{"compound": "Mg2CdZnO4", "space_group": "Amm2", "system": "(010) surface, 8.0 Å film", "method": "PBE+D3", "electron affinity (EA) [eV]": 4.78}